At the RPA@r2SCAN level, TiAuInGa [Pmmm, #47] shows an enthalpy of mixing ΔH_mix from the P4/mmm end members TiAuIn2 and TiAuGa2 of 23.40 meV/atom.